Simulation summary

At the optPBE-vdW level, AlB3PSbAs2 (#8) (remark: doubtful: it includes the strain energy of another functional's geometry) shows an energy of mixing from AlB3PAs3 and AlB3PSb3 in the Pm structure of -3.735 meV/atom.